Formula & Case & Method & Remark & Quadrupole coupling C_Q of ¹⁷O [MHz] \\
\hline
amorphous-phase InGaZnO4 & O atom (bonded to 1 In, 1 Ga and 1 Zn; to 1 In, 2 Ga and 1 Zn without the defect; 3.60 Å from the defect) at interstitial H (charge -1; as a hydroxyl; nearest metals Ga at 2.5 Å, In at 2.7 Å, In at 2.9 Å, In at 2.9 Å and Zn at 3.0 Å) & LAK on r²SCAN geometries & such values missed their lab check; a learned potential made the glass; it may ionize in a larger cell; metals trap two of the electrons, and in HSE06 such forms are almost never as stable as charge +1; includes a lasting rearrangement of the glass & 3.88 \\